Computed values

## TiV4Ir5 in Pmma, 193Ir Mössbauer spectrum
r2SCAN results
average Mössbauer isomer shift (IS) referenced to iridium metal: 1.27 mm/s

## Sr2Ir4InSn3 in P-4m2, 193Ir Mössbauer spectrum
r2SCAN results
average Mössbauer isomer shift (IS) referenced to iridium metal: -0.19 mm/s

## La2FeIr4Ge3 in P-4m2, 193Ir Mössbauer spectrum
r2SCAN results
average Mössbauer isomer shift (IS) referenced to iridium metal: 0.25 mm/s

## intermetallic Cr2Ru3Ir3 in Pm, recoil-free γ-ray resonance absorption by iridium-193
r2SCAN results
average Mössbauer isomer shift (IS) referenced to iridium metal: 1.06 mm/s

## intermetallic Y5Ir4Sn in P4/mmm, recoil-free γ-ray resonance absorption by iridium-193
r2SCAN results
average Mössbauer isomer shift (IS) referenced to iridium metal: 1.40 mm/s

## intermetallic Co3Ni2Ir6 in P-1, recoil-free γ-ray resonance absorption by iridium-193
r2SCAN results
average Mössbauer isomer shift (IS) referenced to iridium metal: 0.59 mm/s

## Sr3Ir8B6 (strontium iridium boride) in Fmmm, recoil-free γ-ray resonance absorption by iridium-193
r2SCAN results
average Mössbauer isomer shift (IS) referenced to iridium metal: 0.12 mm/s

## intermetallic YSc5Ir6 in Cmmm, recoil-free γ-ray resonance absorption by iridium-193
r2SCAN results
average Mössbauer isomer shift (IS) referenced to iridium metal: 1.14 mm/s